First-principles data

| crystal | symmetry | case | functional | remark | result |
|---|---|---|---|---|---|
| TiCo2Cu intermetallic | #156 | - | MACE-MPA-0 (machine-learned potential) | - | stiffness matrix element C44 52.49 GPa; Poisson's ratio νH in the Hill approximation 0.324; aggregate compressional wave velocity VP 5.327 km s⁻¹; speed of sound (shear waves, polycrystal) 2.721 km s⁻¹; Debye temperature ΘD from the average sound velocity 388.0 K |
| L12 Ag3In | - | +3% uniaxial strain along [001] | DFT-LDA | - | theoretical bandgap 0.0 eV |
| NbW2MoSe8 | Pmm2 | -2.25% biaxial strain in the (010) plane, other dimensions held | PBE+D3(BJ) | - | energy relative to the unstrained structure 15.54 meV/atom; average of the two in-plane principal stresses (tension taken as positive) -5.625 GPa |
| GeO6Si2 | #5 | -2% uniaxial strain along [100] | DFT (PBE) | - | volume per atom 13 Å3/atom |
| GeSiTaTi | #25 | -2% uniaxial strain along [010] | DFT-LDA | - | near-Fermi-level density of states (DOS, window half-width ≈ 0.2 eV) 0.512 states/eV per atom |
| zirconium titanium nitride (Zr2TiN) | #194 | - | MACE-MPA-0 (machine-learned potential) | - | VRH shear modulus G 33.87 GPa; Young's modulus (Voigt–Reuss–Hill average) 91.96 GPa; stiffness matrix element C11 206.7 GPa; stiffness matrix element C12 80.08 GPa; stiffness matrix element C13 53.61 GPa; stiffness matrix element C33 185.0 GPa |
| InGaP2 | P3m1 | - | DFT (PBE) | - | heat of formation -0.3 eV/atom |
| molybdenum selenide (MoSe2) | - | 2D form, +1.2% uniaxial strain in its plane, at right angles to a shortest lattice vector | DFT-LDA | - | energy relative to the unstrained structure 1.565 meV/atom; uniaxial stress as force per unit width (positive for tension) 1.349 N/m |
| palladium nickel germanide (PdNiGe2) | #14 | - | DFT (PBE) | - | near-Fermi-level density of states (DOS, window half-width ≈ 0.4 eV) 0.339 states/eV per atom |
| NbWTiVO8 | Cm | - | MACE-MPA-0 (machine-learned potential) | - | volume per atom 14 Å3/atom |
| lithium zirconium sulfide (LiZrS2) | #160 | - | r2SCAN meta-GGA | - | near-Fermi-level density of states (DOS, window half-width ≈ 0.2 eV) 0.370 states/eV per atom; mean magnitude of the group velocity on the Fermi surface 5.300 10⁵ m/s |
| lanthanum scandium oxide (LaScO3) | #156 | - | MACE-MPA-0+D3(BJ) (machine-learned potential) | without LO-TO splitting | highest optical phonon frequency at Γ 566 cm-1 |